First-principles data

crystal, symmetry, case, method, elastic stiffness C′_33 (x′_3 along the plane normal) [GPa]
nickel monosilicide (NiSi), Pnma, "cleavage along the (110) plane, MnP-type lattice (b shortest, c longest axis), corrugated cut interlocking by 0.40 Å, Si-terminated on both faces", r²SCAN, 336